crystal & symmetry & functional & result \\
\hline
CoGe$_{2}$ & Pnnm, no. 58 & r²SCAN & mean net atomic charge of Co from Bader analysis -0.16 e; mean net atomic charge of Ge from Bader analysis 0.08 e \\
Nb$_{5}$SrO$_{8}$ & P4/m, no. 83 & r²SCAN & volume-normalized absorption cross section of a small nanosphere in water (400–700 nm) 17 μm²/μm³; volume-normalized absorption cross section of a small nanosphere in water (700–1350 nm) 4.7 μm²/μm³ \\
Cs$_{2}$PtI$_{6}$O$_{18}$ & R-3, no. 148 & r²SCAN & average volume per atom 17 Å^3/atom \\
Au$_{6}$BaGe$_{3}$ & R3, no. 146 & r²SCAN & DOS at the Fermi level (SOC included) 0.42 per eV per atom \\
Ti$_{5}$Cr$_{5}$La$_{9}$CaO$_{30}$ & P1, no. 1 & r²SCAN+U shifted to the HSE06 gap & long-wavelength refractive index 2.31; electronic contribution to the dielectric constant 5.35; real part of the complex refractive index at 589 nm 2.24; Δn(λ → ∞) 0.030; Δn at 589 nm 0.811; E$_{onset}$ (direct absorption, α = 1/μm) 1.78 eV \\
ZnRu$_{4}$Ta$_{3}$ & Pmmm, no. 47 & r²SCAN & mean net atomic charge of Ta from Bader analysis 1.30 e; mean net atomic charge of Ru from Bader analysis -1.05 e; mean net atomic charge of Zn from Bader analysis 0.28 e \\
NaAcS$_{2}$O$_{8}$ & P-1, no. 2 & r²SCAN & shortest S–O distance 1.47 Å; shortest Na–O distance 2.41 Å; shortest Ac–O distance 2.60 Å \\
Pt$_{4}$MgYSi$_{2}$ & Amm2, no. 38 & r²SCAN & Y 4d PDOS per atom integrated over occupied states 2.3; mean energy of the filled yttrium 4d states measured from the Fermi level -3.15 eV; Pt 5d PDOS per atom integrated over occupied states 9.0; mean energy of the filled platinum 5d states measured from the Fermi level -3.81 eV; Si 3p PDOS per atom integrated over occupied states 2.9; mean energy of the filled silicon 3p states measured from the Fermi level -4.71 eV \\
Y$_{4}$CTe$_{2}$Se & P2/m, no. 10 & r²SCAN & 4d-projected local density of states at the Fermi level per eV per yttrium atom 0.56; 2p-projected local density of states at the Fermi level per eV per carbon atom 0.069; 5s-projected local density of states at the Fermi level per eV per tellurium atom 0.004; 5p-projected local density of states at the Fermi level per eV per tellurium atom 0.086; 4p-projected local density of states at the Fermi level per eV per selenium atom 0.047 \\
SrPdGaSn & R3m & r²SCAN & 4d-projected local density of states at the Fermi level per eV per strontium atom 0.39; 4d-projected local density of states at the Fermi level per eV per palladium atom 0.21; 4s-projected local density of states at the Fermi level per eV per gallium atom 0.061; 4p-projected local density of states at the Fermi level per eV per gallium atom 0.39; 5s-projected local density of states at the Fermi level per eV per tin atom 0.025; 5p-projected local density of states at the Fermi level per eV per tin atom 0.51 \\
Rh$_{2}$ScSi$_{2}$ & I4/mmm, no. 139 & r²SCAN & nearest-neighbour Si–Si distance 2.34 Å; shortest Rh–Si distance 2.36 Å; shortest Sc–Si distance 3.04 Å \\
Zn$_{2}$Pt$_{3}$La$_{2}$ & Cmcm, no. 63 & r²SCAN & lightness in the CIE L*a*b* color space 75; CIELAB a* (+ red, − green) 7; b* (CIELAB color) 0.00; chroma in the CIE L*a*b* colour space 7 \\
PdHf$_{4}$ & I4/mmm, no. 139 & r²SCAN & shortest Hf–Pd distance 2.88 Å; nearest-neighbour Hf–Hf distance 3.09 Å \\
PuU$_{3}$Cs$_{2}$O$_{12}$ & R-3m, no. 166 & r²SCAN & electron mass m* in the basal (ab) plane 14 mₑ \\
Co$_{3}$CuTl$_{2}$F$_{12}$ & P1, no. 1 & r²SCAN+U & average volume per atom 15 Å^3/atom \\
IrNiCsF$_{6}$ & Imma, no. 74 & r²SCAN+U & valence-band separation E$_{v1}$ − E$_{v2}$ within the VBM spin channel 0.00 eV \\